Simulation summary

V2AlC (space group P63/mmc), Mo migration by the vacancy mechanism, on Al's site, paired with a vacancy of Al by HSE06 on r2SCAN geometries (remark: not checked against measurements; a hybrid on so coarse a k-mesh is unreliable in a metal; activation energies built on it missed their lab check) => migration energy in the (001) plane 1.49 eV, maximum saddle-point energy of the dopant-moving jumps, with the lowest dopant–vacancy pair as zero 1.49 eV
bare (0001) β-Si$_3$N$_4$, Hf atom (bonded to 3 N and C, and to 3 N of the surface) of intact adsorbed HfCp(NMe2)3, coverage 0.67 per nm² by r2SCAN on r2SCAN+rVV10 geometries (remark: the surface is metastable, as it has a lower form; partly dissociated, with a bond stretched by over 18%; at best metastable, as a reacted form is lower) => Hf Bader charge (ground state) 2.42 e